Computed values

## Th<sub>2</sub>Tl (312) (space group I4/mcm)
PBEsol results
surface energy σ: 1.18 J/m^2